Simulation summary

Crystal & Space group & Case & Theory & Shortest N-Mo distance [Å] & Distance of N from the nearest ideal Mo site (an occupied one) [Å] & Distance of N from the nearest vacated C site [Å] \\
\hline
molybdenum carbide Mo₂C & Pbcn & diffusion of interstitial nitrogen, N kicks out a host C in its rest configuration, highest-energy saddle point for 3D diffusion, 4×Mo around N, displaced host C & r2SCAN meta-GGA & 1.91 & 1.69 & 1.7 \\